{"compound": "wurtzite GaN", "space_group": "P63mc", "system": "interstitial O", "method": "the study of a defect (r2SCAN, against HSE06's band edges)", "ΔH_f of the defect at E_F = E_VBM + E_g/2 in its most favorable growth limit [eV]": 5.13, "ΔE_f of the interstitial (E_F at mid-gap, μ of the pure element) [eV]": 1.84}
{"compound": "O₁₆Sr₂Zr₇", "space_group": "R3̄, rhombohedral", "system": "S interstitial defect", "method": "the study of a defect (r2SCAN, against HSE06's band edges)", "ΔH_f of the defect at E_F = E_VBM + E_g/2 in its most favorable growth limit [eV]": 4.41, "ΔE_f of the interstitial (E_F at mid-gap, μ of the pure element) [eV]": 3.88}
{"compound": "O₆Pb₄Ti", "space_group": "Cc, monoclinic", "system": "substitutional Na on the Pb site", "method": "the study of a defect (r2SCAN, against HSE06's band edges)", "ΔH_f of the defect at E_F = E_VBM + E_g/2 in its most favorable growth limit [eV]": -0.19}
{"compound": "CaO₅Si₂", "space_group": "P1̄, triclinic", "system": "Cl interstitial defect", "method": "the study of a defect (r2SCAN, against HSE06's band edges)", "ΔH_f of the defect at E_F = E_VBM + E_g/2 in its most favorable growth limit [eV]": 4.82, "ΔE_f of the interstitial (E_F at mid-gap, μ of the pure element) [eV]": 3.62}
{"compound": "tetragonal rutile O₂Sn", "system": "substitutional Ga on the Sn site", "method": "the study of a defect (r2SCAN, against HSE06's band edges, with one trapped carrier's self-interaction removed)", "ΔH_f of the defect at E_F = E_VBM + E_g/2 in its most favorable growth limit [eV]": 1.63}
{"compound": "AsMg₂N₃", "space_group": "Cmc2₁, orthorhombic", "system": "Mg interstitial", "method": "the study of a defect (r2SCAN, against HSE06's band edges)", "ΔH_f of the defect at E_F = E_VBM + E_g/2 in its most favorable growth limit [eV]": 3.05, "ΔE_f of the interstitial (E_F at mid-gap, μ of the pure element) [eV]": 1.71}
{"compound": "As₄Be₂GeSn", "space_group": "I4̄, tetragonal", "system": "substitutional Fe on the Sn site", "method": "the study of a defect (r2SCAN, against HSE06's band edges)", "ΔH_f of the defect at E_F = E_VBM + E_g/2 in its most favorable growth limit [eV]": 0.86, "formation energy of the defect on its preferred site (Fermi level at midgap, most favourable chemical potentials) [eV]": 0.86}
{"compound": "CdMgSe₄Zn₂", "space_group": "I4̄2m, tetragonal", "system": "N interstitial defect", "method": "the study of a defect (r2SCAN+rVV10, against HSE06's band edges)", "ΔH_f of the defect at E_F = E_VBM + E_g/2 in its most favorable growth limit [eV]": 4.03, "ΔE_f of the interstitial (E_F at mid-gap, μ of the pure element) [eV]": 3.00}
{"compound": "CdCu₂GeSeTe₃", "space_group": "Cm, monoclinic", "system": "substitutional vanadium on the Cu site", "method": "the study of a defect (r2SCAN+rVV10, against HSE06's band edges)", "ΔH_f of the defect at E_F = E_VBM + E_g/2 in its most favorable growth limit [eV]": 1.78}
{"compound": "cubic pyrochlore Ca₂O₇Ta₂", "system": "Na interstitial defect", "method": "the study of a defect (r2SCAN, against HSE06's band edges, with one trapped carrier's self-interaction removed)", "ΔH_f of the defect at E_F = E_VBM + E_g/2 in its most favorable growth limit [eV]": 1.03, "ΔE_f of the interstitial (E_F at mid-gap, μ of the pure element) [eV]": 0.16}
{"compound": "AcH2I", "space_group": "P-3m1", "system": "O on H's site", "method": "the study of a defect (r2SCAN+rVV10, against HSE06's band edges)", "ΔH_f of the defect at E_F = E_VBM + E_g/2 in its most favorable growth limit [eV]": 1.52}
{"compound": "RuO4", "space_group": "P-43n", "system": "Cr on Ru's site", "method": "the study of a defect (r2SCAN+rVV10, against HSE06's band edges)", "ΔH_f of the defect at E_F = E_VBM + E_g/2 in its most favorable growth limit [eV]": 1.39}